DFT results

bare RuAl(110), O atom (in Cl2MoO2; bonded to Mo, and to Al of the surface) of reacted MoO2Cl2 (split into Cl2MoO (on Al and Ru) and O (on Al and Ru)), coverage 1.00 per nm² | PBEsol ΔSCF on r²SCAN+rVV10 geometries (remark: its lab check passed, but had no case like this; other products may be lower) | O 1s XPS peak position on a Fermi-referenced binding-energy scale calibrated with one measured line: 530.39 eV
hydroxylated tetragonal SrTiO3(001), SrO-ended, with 3.3 OH that bridge two Sr and 3.3 lattice OH per nm², surface O atom (bonded to Ti and 4 Sr; 1.6 Å below the surface's top heavy atom; one of 4 alike) | PBEsol ΔSCF on r²SCAN+rVV10 geometries (remark: its lab check passed, but had no case like this; the real surface's full reconstruction is left out; the surface is metastable, as it has a lower form) | O 1s ionization potential (IP, relative to vacuum, aligned to one experimental line): 532.44 eV | ΔBE(O 1s) vs. the substrate peak: -0.27 eV